DFT results

| compound | system | method | remark | ¹⁷O quadrupolar coupling constant C_Q [MHz] | EFG asymmetry parameter η |
|---|---|---|---|---|---|
| a-InGaZnO4 (low density, 5.53 g/cc) | O atom (bonded to 1 In, 2 Ga and 1 Zn; 3.96 Å from the defect) at interstitial H (charge -1; as a hydroxyl; nearest metals Ga at 2.4 Å, Zn at 2.5 Å, Zn at 2.5 Å, Zn at 2.9 Å and Ga at 3.1 Å) | r2SCAN | such values missed their lab check; a learned potential made the glass; it may ionize in a larger cell; metals trap two of the electrons, and in HSE06 such forms are almost never as stable as charge +1; includes a lasting rearrangement of the glass | 2.53 | 0.66 |